DFT results

We ran r²SCAN+U+rVV10 on Cs2AgCrI6 (#225) and found that its size of the spin moment per chromium atom with spin-orbit interaction included is 3.36 μ_B.